Computed values

Calculations on Cd substituting for Li in LiBeSb (space group Cmc21) (1 in 8) with PET-OMat-S (machine-learned potential) yield a substitution energy of 2.12 eV. With DFT-HSE06, we obtain for an indium dopant on a germanium site (InGe) (site 4 of 5) in SnGe₅Te₆ (space group Cm) (1 in 15) (remark: doubtful: it includes the strain energy of another functional's geometry) a substitution energy of -0.29 eV.